We ran HSE06 hybrid DFT on Cd on In's site in bixbyite In2O3 (Ia-3) (on the In site with 6 O neighbours at a mean 2.19 Å, net spin 1 μB at charge 0 and 0 μB at charge -1) (remark: such values missed their lab check) and found that its structural relaxation energy of the q = 0 state from the atomic positions of the q = -1 state is 0.55 eV, its Huang–Rhys factor on the q = 0 potential energy surface, starting from the q = -1 structure is 12, its effective phonon energy ħΩ in charge state 0, along the 0/-1 configuration coordinate is 36 meV, its structural relaxation energy of the q = -1 state from the atomic positions of the q = 0 state is 0.63 eV, its Huang–Rhys factor on the q = -1 potential energy surface, starting from the q = 0 structure is 14 and its effective phonon energy ħΩ in charge state -1, along the 0/-1 configuration coordinate is 38 meV.

We ran HISS on La on Hf's site next to interstitial Cu in monoclinic HfO2 (P21/c) (net spin 0 μB at charge +2 and 1 μB at charge +1, in a metastable form at charge +1) (remark: such values missed their lab check) and found that its structural relaxation energy of the q = +2 state from the atomic positions of the q = +1 state is 1.13 eV, its Huang–Rhys factor on the q = +2 potential energy surface, starting from the q = +1 structure is 23, its effective phonon energy ħΩ in charge state +2, along the +2/+1 configuration coordinate is 43 meV, its structural relaxation energy of the q = +1 state from the atomic positions of the q = +2 state is 1.23 eV, its Huang–Rhys factor on the q = +1 potential energy surface, starting from the q = +2 structure is 26 and its effective phonon energy ħΩ in charge state +1, along the +2/+1 configuration coordinate is 42 meV.

When a vacancy on the Al sublattice complexed with a Si atom occupying an Al lattice site (V_Al–Si_Al) in AlN (net spin 2 μB at charge 0 and 1 μB at charge -1) is calculated with HISS (remark: such values missed their lab check), the structural relaxation energy of the q = 0 state from the atomic positions of the q = -1 state is 0.88 eV, the Huang–Rhys factor on the q = 0 potential energy surface, starting from the q = -1 structure is 13, the effective phonon energy ħΩ in charge state 0, along the 0/-1 configuration coordinate is 60 meV, the structural relaxation energy of the q = -1 state from the atomic positions of the q = 0 state is 0.91 eV, the Huang–Rhys factor on the q = -1 potential energy surface, starting from the q = 0 structure is 13 and the effective phonon energy ħΩ in charge state -1, along the 0/-1 configuration coordinate is 64 meV.

When a W atom occupying an In lattice site complexed with a Hf atom occupying an In lattice site (W_In–Hf_In) in monoclinic InGaZnO4 (P2/m, monoclinic) (with its cations ordered, on the In site with 6 O neighbours at a mean 2.19 Å and the In site with 6 O neighbours at a mean 2.19 Å, net spin 1 μB at charge +3 and 2 μB at charge +2, in a metastable form at charge +3) is calculated with r2SCAN meta-GGA (remark: the pair isn't bound at some charges; such values missed their lab check), the structural relaxation energy of the q = +3 state from the atomic positions of the q = +2 state is 0.82 eV, the Huang–Rhys factor on the q = +3 potential energy surface, starting from the q = +2 structure is 20, the effective phonon energy ħΩ in charge state +3, along the +3/+2 configuration coordinate is 35 meV, the effective phonon energy ħΩ in charge state +2, along the +3/+2 configuration coordinate is 33 meV and the emission FWHM at 0 K for hole capture in charge state +2 is 0.45 eV.

We ran HSE06 hybrid DFT on a Rh atom occupying a Hf lattice site (Rh_Hf) in HfZrO4 (Pc, monoclinic) (net spin 1 μB at charge -2 and 0 μB at charge -3, in a metastable form at charge -2) (remark: such values missed their lab check) and found that its structural relaxation energy of the q = -2 state from the atomic positions of the q = -3 state is 1.16 eV, its Huang–Rhys factor on the q = -2 potential energy surface, starting from the q = -3 structure is 34, its effective phonon energy ħΩ in charge state -2, along the -2/-3 configuration coordinate is 29 meV, its structural relaxation energy of the q = -3 state from the atomic positions of the q = -2 state is 1.18 eV, its Huang–Rhys factor on the q = -3 potential energy surface, starting from the q = -2 structure is 36 and its effective phonon energy ħΩ in charge state -3, along the -2/-3 configuration coordinate is 27 meV.

We ran HISS on a vacancy on the N sublattice complexed with a Ti atom occupying a Si lattice site (V_N–Ti_Si) in beta-Si3N4 (on the N site with 3 Si neighbours at a mean 1.73 Å, net spin 1 μB at charge 0 and 0 μB at charge -1) (remark: a lower electronic state was found; such values missed their lab check) and found that its structural relaxation energy of the q = 0 state from the atomic positions of the q = -1 state is 0.99 eV, its Huang–Rhys factor on the q = 0 potential energy surface, starting from the q = -1 structure is 22, its effective phonon energy ħΩ in charge state 0, along the 0/-1 configuration coordinate is 38 meV, its structural relaxation energy of the q = -1 state from the atomic positions of the q = 0 state is 1.12 eV, its Huang–Rhys factor on the q = -1 potential energy surface, starting from the q = 0 structure is 21 and its effective phonon energy ħΩ in charge state -1, along the 0/-1 configuration coordinate is 46 meV.

When F on O's site in α-Al2O3 (R-3c) (net spin 0 μB at charge +1 and 1 μB at charge 0) is calculated with HSE06 hybrid DFT (remark: one charge is never the lowest (negative U); such values missed their lab check), the structural relaxation energy of the q = +1 state from the atomic positions of the q = 0 state is 2.54 eV, the Huang–Rhys factor on the q = +1 potential energy surface, starting from the q = 0 structure is 42, the effective phonon energy ħΩ in charge state +1, along the +1/0 configuration coordinate is 56 meV, the effective phonon energy ħΩ in charge state 0, along the +1/0 configuration coordinate is 47 meV and the emission FWHM at 0 K for hole capture in charge state 0 is 0.92 eV.

We ran r2SCAN meta-GGA on a Cr atom occupying a La lattice site (Cr_La) in hexagonal La2O3 (P-3m1, trigonal) (net spin 4 μB at charge -1 and 5 μB at charge -2, in a metastable form at charge -1) (remark: one charge is never the lowest (negative U); the spin is unsure; such values missed their lab check) and found that its structural relaxation energy of the q = -1 state from the atomic positions of the q = -2 state is 0.99 eV, its Huang–Rhys factor on the q = -1 potential energy surface, starting from the q = -2 structure is 24, its effective phonon energy ħΩ in charge state -1, along the -1/-2 configuration coordinate is 35 meV, its structural relaxation energy of the q = -2 state from the atomic positions of the q = -1 state is 0.79 eV, its Huang–Rhys factor on the q = -2 potential energy surface, starting from the q = -1 structure is 22 and its effective phonon energy ħΩ in charge state -2, along the -1/-2 configuration coordinate is 29 meV.